Simulation summary

rhombohedral HfO3Zn in No. 161 / HSE06, on the structure from r2SCAN, of the electrons alone, at long wavelengths / birefringence in HSE06: 0.028 / refractive index in HSE06: 2.026